We ran r2SCAN+rVV10 on Al2Tl2Cd2Ti9C5 (space group R3m) and found that its modulus of elasticity in shear is 85 GPa and its Young's modulus is 211 GPa.

When Ga4Co5As2 (space group R-3m) is calculated with DFT (r2SCAN), the modulus of elasticity in shear is 22 GPa and the Young's modulus is 58 GPa.

We ran r2SCAN+D4 on Al8Li3FrSb4Te8 (space group P1) and found that its modulus of elasticity in shear is 20 GPa and its Young's modulus is 50 GPa.

When ZnAl2 (space group P-3m1) is calculated with DFT (r2SCAN), the modulus of elasticity in shear is 20 GPa and the Young's modulus is 56 GPa.

We ran DFT (r2SCAN) on Sn4Au4Th3 (space group I-42m) and found that its modulus of elasticity in shear is 30 GPa and its Young's modulus is 79 GPa.

When WTaZr2C4 (space group R-3m) is calculated with DFT (r2SCAN), the modulus of elasticity in shear is 207 GPa and the Young's modulus is 502 GPa.

When Sn2Hf8Sc2N9 (space group P4/mmm) is calculated with DFT (r2SCAN), the modulus of elasticity in shear is 104 GPa and the Young's modulus is 263 GPa.

We ran r2SCAN+rVV10 on InLaTe2 (space group R-3m) and found that its modulus of elasticity in shear is 18 GPa and its Young's modulus is 45 GPa.

When Nb24As17S10 (space group Cm) is calculated with DFT (r2SCAN), the modulus of elasticity in shear is 91 GPa and the Young's modulus is 225 GPa.

We ran DFT (r2SCAN) on SmAlO3 (samarium monoaluminate) (space group R-3c) and found that its modulus of elasticity in shear is 130 GPa and its Young's modulus is 324 GPa. Measurements on SmAlO3 (perovskite, Pnma) find a shear modulus of 123 GPa (isotropic aggregate value).

We ran r2SCAN+rVV10 on Bi3La4Te (space group I4/mmm) and found that its modulus of elasticity in shear is 31 GPa and its Young's modulus is 79 GPa.

When Zr2Rb3I7 (space group P2/m) is calculated with r2SCAN+rVV10, the modulus of elasticity in shear is 10 GPa and the Young's modulus is 24 GPa.

We ran DFT (r2SCAN) on Ca2TiO3 (space group P63/mmc) and found that its modulus of elasticity in shear is 99.5 GPa and its Young's modulus is 240 GPa.

When Ca5Bi2I4 (space group P2/m) is calculated with r2SCAN+rVV10, the modulus of elasticity in shear is 13 GPa and the Young's modulus is 32 GPa.

We ran r2SCAN+rVV10 on MgNi8Zn10Ga2Ge3 (space group Cm) and found that its modulus of elasticity in shear is 52 GPa and its Young's modulus is 139 GPa.

We ran DFT (r2SCAN) on Zr32N43 (space group P-1) and found that its modulus of elasticity in shear is 104 GPa and its Young's modulus is 262 GPa.

When AlGa2InO6 (space group C2/m) is calculated with DFT (r2SCAN), the modulus of elasticity in shear is 73 GPa and the Young's modulus is 193 GPa.

When Os3Nd2SrSi9 (space group Fmm2) is calculated with DFT (r2SCAN), the modulus of elasticity in shear is 60 GPa and the Young's modulus is 155 GPa.

We ran DFT (r2SCAN) on LaAl2 (lanthanum dialuminide) (space group P63/mmc) and found that its modulus of elasticity in shear is 42 GPa and its Young's modulus is 105 GPa.

When GdFe15InSi15O48 (space group P1) is calculated with r2SCAN+U, the modulus of elasticity in shear is 43 GPa and the Young's modulus is 109 GPa.

We ran DFT (r2SCAN) on Fe3Al3Si2 (space group P-1) and found that its modulus of elasticity in shear is 103 GPa and its Young's modulus is 248 GPa.

We ran DFT (r2SCAN) on AlMo6Si (space group Pm-3) and found that its modulus of elasticity in shear is 138 GPa and its Young's modulus is 351 GPa.

We ran r2SCAN+rVV10 on Y3O7 (space group Cm) and found that its modulus of elasticity in shear is 40 GPa and its Young's modulus is 107 GPa.

When Sn2TaHf3B6 (space group P3m1) is calculated with DFT (r2SCAN), the modulus of elasticity in shear is 129 GPa and the Young's modulus is 310 GPa.

When Sn5In2Zn5N12 (space group Pc) is calculated with r2SCAN+rVV10, the modulus of elasticity in shear is 66 GPa and the Young's modulus is 173 GPa.

When Au2Ta (space group Immm) is calculated with DFT (r2SCAN), the modulus of elasticity in shear is 68 GPa and the Young's modulus is 185 GPa.

We ran r2SCAN+rVV10 on Y2La3BaSb2Te4 (space group P4/mmm) and found that its modulus of elasticity in shear is 30 GPa and its Young's modulus is 75 GPa.

We ran r2SCAN+rVV10 on Sn3Mg5P6Te2 (space group I-43m) and found that its modulus of elasticity in shear is 24 GPa and its Young's modulus is 63 GPa.

When NiMg2Sc (space group P4mm) is calculated with DFT (r2SCAN), the modulus of elasticity in shear is 32 GPa and the Young's modulus is 81 GPa.

We ran DFT (r2SCAN) on RbKHf6Ti9C12O6 (space group P-6c2) and found that its modulus of elasticity in shear is 96 GPa and its Young's modulus is 240 GPa.

We ran DFT (r2SCAN) on Sn6PdY2 (space group Cmmm) and found that its modulus of elasticity in shear is 38 GPa and its Young's modulus is 97 GPa.

We ran DFT (r2SCAN) on NiMg6Li (space group I4/mmm) and found that its modulus of elasticity in shear is 32 GPa and its Young's modulus is 78 GPa.